Computed values

DFT-HSE06 run on ytterbium-doped wurtzite GaN (33.3% of cation sites), no applied stress, one SQS realization with cell contents Ga₃₂Yb₁₆N₄₈ (remark: not checked against measurements) finished: stiffened longitudinal acoustic velocity along c = 5.74 km s⁻¹